[PET-MAD-S 1.6 (machine-learned potential)] InAl4GaN6 (space group Pm): Hill-averaged shear modulus G_H = 110.8 GPa, aggregate Young's modulus Y (VRH) = 278.8 GPa, Γ-point frequency of the computational cell's topmost phonon branch = 801.1 1/cm, energy of mixing ΔE_mix (reference states: InGa5N6 and InAl5N6, both in space group Pm) = -2.195 meV/atom, Hill-averaged Poisson ratio = 0.258, H_V (empirical estimate) = 16.74 GPa